DFT results

When H₂* dissociation to 2 H* on Cp/Rh(111) at 1.3 Cp/nm² (surface cell area 1.57 nm²) is calculated with rev-vdW-DF2 (remark: not checked against measurements; it may split as it lands), the reaction energy with each species adsorbed separately is -0.65 eV.
When the reaction SiCl4 → SiCl3* + Cl* on bare Ge(100), with buckled dimers (p(2×2)) (1.28 nm² cell) is calculated with HSE06-D3(BJ)//r2SCAN+rVV10 (remark: not checked against measurements), the final-state energy with products adsorbed, relative to reactants at infinite separation is -1.94 eV.